DFT results

r2SCAN+rVV10 predicts that WHf₄C₄N (I4/m, no. 87) has a magnetic moment of 0.00 μB/atom.
DFT-r2SCAN gives CdRhO3 (R-3) a shear modulus of 43 GPa and a Young's modulus of 118 GPa.
DFT-r2SCAN gives Mg₂NdSbO₆ (R3̄, no. 148) a formation energy of -2.68 eV/atom.
DFT-r2SCAN gives PdBa₂Si (R3m, no. 160) a density of 4.44 g/cm³, an energy above competing phases of 25 meV/atom, a cohesive energy of 3.81 eV/atom and a states at Fermi level of 0.41 per eV per atom.
r2SCAN+rVV10 predicts that ThY₂PbTe₆ (C2/m, no. 12) has a bulk modulus of 28 GPa.
DFT-r2SCAN gives CdIr₅NiMgB₂ (P4₂/mnm, no. 136) a volume of 12.9 Å³/atom.
DFT-r2SCAN gives TaVO5 (P4/n) an electronic permittivity by r2SCAN of 4.97.
DFT-r2SCAN gives the (110) surface of SrNd2Os3Si9 (Cm) a surface energy of 1.50 J/m2.